* orthorhombic GdRu2SiC in Cmcm, dilute Co dopant: r2SCAN (remark: it replaces Ru) dissolution energy at saturation 0.07 eV, misfit volume ΔV -4.6 Å³ per solute atom
* T2-MgAl2C2 in P-3m1, Be on Al's site, in the growth that favours it most: r2SCAN with HSE06 band edges defect formation enthalpy with the Fermi energy at midgap 0.49 eV
* orthorhombic CaPt3O6 in Cmmm, C atom occupying an O lattice site, site 8p at 0.21 0.37 0, in the growth that favours it most: r2SCAN with HSE06 band edges (remark: further charges may be stable) defect formation enthalpy with the Fermi energy at midgap 4.76 eV
* Bi2MgO4 in C2/m, F on O's site, site 4i at 0.38 0 0.55: HSE06 (remark: further charges may be stable) (+1/-1) thermodynamic transition level above the valence band edge 3.11 eV, (+1/-1) thermodynamic transition level below the conduction band edge 0.12 eV